Calculated properties

formula & space group & system & theory & remark & result \\
\hline
amorphous Ga-Zn oxide (Ga:Zn = 1:1) & - & O atom (neighbours Zn at 1.98 Å (which has 4 O), Zn at 1.98 Å (4 O), Zn at 2.01 Å (4 O), Zn at 2.03 Å (4 O); 2.69 Å from the defect) at an O vacancy (charge +2; the missing O was bonded to 1 Ga and 2 Zn; nearest metals Zn at 1.9 Å, Ga at 2.4 Å, Zn at 2.4 Å, Ga at 2.7 Å and Zn at 2.8 Å) & r2SCAN & such values missed their lab check; a learned potential made the glass & ¹⁷O quadrupole coupling constant (C_Q) -2.20 MHz; quadrupolar asymmetry parameter η_Q 0.77 \\
a-InGaZnO₄ model prepared by cooling at 270 K/ps & - & O atom (bonded to 1 In, 1 Ga and 1 Zn; 3.22 Å from the defect) at an O vacancy with one H 2.1 Å away (charge -1; as H on metal; the missing O was bonded to 1 Ga and 3 Zn; the metals nearest to the vacant site are Ga at 1.7 Å, Zn at 1.8 Å, Zn at 2.0 Å, Zn at 2.6 Å and Zn at 2.7 Å) & LAK on r²SCAN geometries & such values missed their lab check; a learned potential made the glass; it may ionize in a larger cell; metals trap two of the electrons, and in HSE06 such forms are almost never as stable as charge +1; includes a lasting rearrangement of the glass & ¹⁷O quadrupole coupling constant (C_Q) 3.86 MHz \\
Fe on In's site near the interface of amorphous HfO2 on amorphous In3GaZn2O8 & - & 0.7 Å into the amorphous In3GaZn2O8 from interface 2, at a site bonded to 6 O & HSE06 & one site in one model; this method missed its lab check & isotropic hyperfine coupling constant A_iso of the 57Fe nucleus with the most spin density, charge state +2 -17.2 MHz \\
anatase titania & - & vanadium on the titanium site, charge 0, spin 1/2, about Cs symmetry, nucleus: Ti with 6 O at 1.90 to 1.99 Å, 3.77 Å from the atom with the most spin, mean of 2 alike & DD-PBE0 on HSE06 geometries & - & net unpaired spin inside the atomic Voronoi polyhedron 0.006 electrons \\
amorphous In-Ga-Zn oxide (In:Ga:Zn = 3:1:1) & - & In atom (neighbours O at 2.12, 2.14, 2.18, 2.20, 2.28 and 2.32 Å; nearest metal Zn at 3.31 Å), defect-free, quenched sample 5 & LAK ΔSCF on r²SCAN geometries & not checked against measurements; a learned potential made the glass & In 3d core-level binding energy shift relative to the In average in the defect-free film -0.18 eV \\
MoCl₄* → MoCl₃* + Cl* on Mo(321) already carrying 7.2 × 10¹⁴ CO/cm² & - & supercell area of 1.11 nm² & harmonic transition-state theory on RPBE//rev-vdW-DF2 & the layer rearranges into a higher form than its reference, and a lower one may exist; only an estimate, as no saddle converged; may be too fast, as any rise to the separated fragments isn't counted; further bonds break past the saddle & log10 of the rate constant of the forward reaction in s⁻¹ at 200 °C 11.0; log10 of the rate constant of the forward reaction in s⁻¹ at 300 °C 11.3; log10 of the rate constant of the forward reaction in s⁻¹ at 400 °C 11.5; decadic logarithm of the reactive sticking coefficient at 300 °C in the absence of blocking by the layer 0.0 \\
an extra Ca atom in amorphous Zn2SiO4 & - & mean over cells' lowest sites & PBEsol on r²SCAN geometries & not checked against measurements; a learned potential made the glass; charge or spin leaves the guest in some cells; a charge between them is left out, as it didn't stay on the guest & (+2/0) level relative to the valence band maximum 2.26 eV \\
the first transition state in the aqueous cleavage of the Si-O bond of Si(OH)3-OSiH3 (a cluster model of SiO2) by H3PO4 & - & 2 further explicit waters, etchant at 1 mol/L, associative path; at this point: Si-O forms & ωB97M-V/SMD//B3LYP-D4 & a structure keeps a stray imaginary mode & Wiberg bond index of the Si–O bond to the leaving group 0.65; intrinsic atomic orbital partial charge on the central silicon atom 1.90 e; IAO charge on the leaving O -1.04 e; Wiberg index of the developing Si···O bond 0.25 \\
saddle point for the gas-phase SiHCl₃ + GeH₄ → SiH₂Cl₂ + GeH₃Cl ligand-exchange reaction & - & on the S = 0 spin surface & ωB97X-D3(BJ) & - & r_Si–Cl (breaking bond) 2.39 angstrom; Si-Cl Mayer bond order (breaking bond) 0.63; r_Ge–H (breaking bond) 1.77 angstrom; Ge-H Mayer bond order (breaking bond) 0.36; forming Si–H bond length 1.56 angstrom; MBO(Si···H) for the bond being formed 0.57 \\
an extra Y atom in hydrogenated amorphous silicon, with 10% H & - & charge +3, mean over cells' lowest sites & r2SCAN & this method missed its lab check; a learned potential made the glass & nearest-neighbor distance of Y 2.43 angstrom \\
an As vacancy with added H near the interface of Al2O3 on Ga-terminated GaAs(001) & - & 1.7 Å into the GaAs from interface 1, the upper cation-terminated (001) face of GaAs against Al2O3 & r2SCAN & one site in one model; shallow levels aren't counted; the passivant doesn't stay bonded at the defect; includes a wider rearrangement of the stack; its depth differs with its charge & q(E_F = E_VBM), GaAs 2 e; thermodynamically stable charge state at E_F = E_CBM in GaAs 0.00 e \\
polar orthorhombic (Pca21) HfO2 with La on 6.25% of the cation sites, compensating vacancies on 1.56% of the O sites and uncompensated vacancies on 1.56% of the O sites & - & stress-free, one quasi-random Hf30La2O62 cell, uniform polarization reversal with oxygen crossing the cation planes, through Pbcm & PBEsol & not checked against measurements; an electronic state is unsure; a structure wasn't relaxed in its final electronic state; sensitive to the k-mesh or electronic state & activation barrier for ferroelectric switching 139.5 meV per formula unit; reaction energy of polarization switching, E_final − E_initial, without dopant rearrangement -0.4 meV per formula unit \\
polar orthorhombic (Pca21) ZrO2 with Ga on 12.5% of the cation sites and compensating vacancies on 3.12% of the O sites & - & clamped to the polar phase's (111) plane at +2% biaxial strain, in its own lowest orientation, one quasi-random Zr28Ga4O62 cell & r²SCAN+rVV10 & not checked against measurements; the polar phase is strongly distorted; the best-oriented polar phase is strongly distorted & ΔE vs. polar Pca21 film -1.6 meV per formula unit \\
inverse spinel dizinc stannate & P4₁22 & Pdᵢ & r²SCAN with HSE06 band edges & a lower state may be missing; an unsure finite-size correction & zero-phonon line energy E_ZPL for capture of an electron by the defect with charge +3 1.89 eV; lattice relaxation energy for electron capture by the +3 charge state 1.10 eV; classical barrier for nonradiative electron capture in the +3 charge state 0.14 eV \\
amorphous In2O3 & - & reaction In-O + NH3 → In-NH2 + H-O of one molecule with one In-O bond, at the bond with the lowest transition state found & r²SCAN on r²SCAN+rVV10 geometries & barely checked against measurements; a learned potential made the glass; probably about 0.2 eV too low, to judge by coupled cluster on molecules; the search is unsure in glasses with a metal & reaction barrier measured from the molecule's most stable state beside the bond 0.32 eV \\
H-decorated V_Ga near the Si₃N₄/polar-face Al₀.₂₅Ga₀.₇₅N interface & - & in Al₀.₂₅Ga₀.₇₅N, 3.2 Å from the metal-polar Al₀.₂₅Ga₀.₇₅N(0001)/Si₃N₄ interface (no. 1) & r2SCAN & one site in one model; a metastable level in HSE06; the defect moves or rebonds away from this site; includes a wider rearrangement of the stack; a broken-symmetry spin state; the same calculation in HSE06 missed its lab check & defect transition level (+2/+1) above E_V of Al₀.₂₅Ga₀.₇₅N 1.19 eV \\
Sc₂O₃ in the amorphous state & - & one N2 molecule, at one cell's bottleneck, in a ring of 5 Sc and 5 O atoms, centred 1.62 Å from the nearest atom of the undisturbed glass, closest contact N to O 2.15 Å, at the transition state & r²SCAN+rVV10 & a learned potential made the glass; bonds of the glass change; for the intact gas, which may also react with the glass; the gas is partly an ion, which semilocal DFT favours; a lower path may be missing & ω_harm of the guest (highest mode, fixed host) 2260 cm⁻¹; guest harm. vib. freq. (2nd highest, glass fixed) 410 cm⁻¹; guest harm. vib. freq. (3rd highest, glass fixed) 390 cm⁻¹; 4th highest harmonic frequency of the guest (host atoms fixed) 290 cm⁻¹; 5th highest harmonic frequency of the guest (host atoms fixed) 270 cm⁻¹ \\
cubic boron nitride & - & (Hᵢ + Vac_B) complex, charge -1, spin 1/2, about Cs symmetry, nucleus: H with 1 N at 1.04 Å, part of the defect, 2.09 Å from the atom with the most spin & PBEsol on HSE06 geometries & - & isotropic ¹H HFCC a_iso 0.08 MHz; ¹H dipolar hyperfine coupling T (A∥ = a_iso + 2T) 3.74 MHz; net unpaired spin inside the atomic Voronoi polyhedron 0.018 electrons \\
a-GaZnO (Ga:Zn = 5:1) & - & O atom (bonded to 3 Ga; 3.91 Å from the defect) at interstitial H (charge +1; as a hydroxyl; nearest metals Ga at 2.4 Å, Ga at 2.5 Å, Ga at 2.5 Å, Zn at 3.0 Å and Ga at 3.1 Å) & HSE06 on r²SCAN geometries & such values missed their lab check; a learned potential made the glass & ¹⁷O quadrupole coupling constant (C_Q) 4.46 MHz \\
tetragonal elemental tin & I4₁/amd & A5-type structure, uniaxial tensile stress along [110], all other stress components zero & r2SCAN & - & volume change at 15% tensile strain 5.0 % \\
α-quartz SiO2(0001) with 9.7 geminal silanols per nm² & - & band of the O-H stretch of weakly hydrogen-bonded OH bonded to Si (one mode per cell) at the reacting site after the step O-H* + HfCl4 → O-HfCl3* + HCl, 1.4 nm² cell & PBEsol & not checked against measurements; the product may have lower forms & surface-normal component of the infrared intensity per cell 76 km/mol \\
Bi on Ta's site in amorphous Ni50Ta50 & - & mean over sites & RPBE on r²SCAN geometries & not checked against measurements; a learned potential made the glass; only 2 sites gave a value & ΔE_sub, reference: bulk Bi, bulk Ta 1.56 eV \\
antipolar orthorhombic (Pbca) ZrO2 with Al on 6.25% of the cation sites and compensating vacancies on 1.56% of the O sites, with the dopants filling adjacent cation planes in turn, normal to the polar phase's c axis & - & stress-free, Zr30Al2O63 cell & r²SCAN+rVV10 & - & mean q_B(Al) 2.59 e; mean q_B(Zr) 2.69 e; mean q_B(O) -1.36 e \\
the aqueous equilibrium [Ca(C2O4)(H2O)6] ⇌ [Ca(C2O4)(OH)(H2O)5]⁻ + H⁺ & - & ligand, in any protonation state: oxalate & ωB97M-V/SMD//B3LYP-D4 with 12 explicit outer waters & this method missed its lab check; the method's mean absolute error on like measurements is 1.6 log units & negative base-10 logarithm of the acid dissociation constant at 25 °C 15.2; standard Gibbs free energy change for the reaction at 25 °C 86.6 kJ/mol \\
the aqueous oxidation of the Si-Ge bond of SiH(GeH3)(OH)-GeH3 (a cluster model of SiGe) by H2O2 with HF & - & 3 further explicit waters, etchant at 1 mol/L, its parts already together, multistep oxidation & ωB97M-V/C-PCM//B3LYP-D4 & this method missed its lab check; the change with temperature is unreliable; ωB97M-V's barriers for Ge and SiGe are far above those from measured etch rates & base-10 logarithm of the per-bond Eyring rate in s⁻¹ at 80 °C and a pre-associated etchant concentration of 1 mol L⁻¹ -0.5 \\
cubic perovskite strontium titanium oxide & - & Cd_Sr & r2SCAN & - & nearest-neighbour Cd–O distance, charge state +2 2.25 angstrom; off-center distance of the Cd dopant, charge state +2 0.36 angstrom \\
aqueous In-As scission with HF as the etching species (In(OH)₂(H₂O)-AsH₂ cluster for InAs) & - & 2 additional explicit H₂O, etchant at 1 mol L⁻¹, path starting with binding of the new group at the metal center & ωB97M-V/C-PCM//B3LYP-D4 & this method missed its lab check; the change with temperature is unreliable; the metal has fewer neighbors than in many solids, so may react far more easily than its film; the metal may hold too few waters; ωB97M-V's barriers on metals are below measured ones & per-bond log10 TST rate (rate in s⁻¹) for 1 M etchant at T = 80 °C -4.9 \\
theta-aluminium oxide & - & (Vac_O + Hf_Al) complex, charge 0, spin 1/2, on the Al site with 6 O at a mean 1.93 Å and the O site with 3 Al at a mean 1.79 Å, about Cs symmetry, nucleus: O with 3 Al at 1.78 to 1.87 Å, 3.95 Å from the atom with the most spin, mean of 2 alike & DD-PBE0 on HSE06 geometries & - & ¹⁷O A_iso 1.01 MHz; ¹⁷O dipolar hyperfine coupling T (A∥ = a_iso + 2T) -0.97 MHz; e²qQ/h for ¹⁷O 2.86 MHz; net unpaired spin inside the atomic Voronoi polyhedron 0.001 electrons \\
WSi2 & I4/mmm & Ir migration by the vacancy mechanism, starting from Ir on Si's site and a vacancy of Si, whose lowest pair has Ir moved to W's site & RPBE on r²SCAN geometries & the same calculation in r2SCAN missed its lab check; may not be converged with the cell's size; an upper bound; sensitive to the numerical settings & E_a for diffusion at constant c_v 0.31 eV \\
bare Al(111) & - & ordered monolayer of the phosphonic acid C7H9O3P (R-PO(OH)2 → RPO3H* + ½ H2, R = benzyl), 3.63 molecules per nm², 1 per cell & rev-vdW-DF2 & this kind of calculation missed its lab check; such tilts were far too large & chain tilt angle from the surface normal 47 ° \\
zinc-blende Si₀.₅Ge₀.₅ & F4̄3m & Co_Si, an ordered alloy, charge 0, spin 1/2, about C3v symmetry, nucleus: Ge with 3 Si at 2.39 to 2.41 Å and 1 Co at 2.40 Å, 2.4 Å from the atom with the most spin, mean of 3 alike & HSE06 & may be spin-contaminated; the isotropic part lacks core polarization & a_iso(⁷³Ge) 24.1 MHz; uniaxial part (A∥ − A_iso)/2 of the Ge-73 hyperfine tensor 10.2 MHz \\
an N vacancy with added O near the interface of Al2O3 on GaN(0001) & - & 4.1 Å into the GaN from interface 1, the Ga face, (0001), of GaN against Al2O3 & HSE06 & one site in one model; not checked against measurements & O binding energy at fixed charge state q = +1 (free-atom reference, positive = bound) 7.89 eV; energy gain upon attaching an isolated oxygen atom with the electron chemical potential at the VBM of GaN 6.92 eV; BE w.r.t. free O atom (positive = bound, midgap E_F in GaN) 7.89 eV; binding energy with respect to free atomic oxygen for a Fermi level at the GaN conduction-band edge (positive means favourable) 7.45 eV \\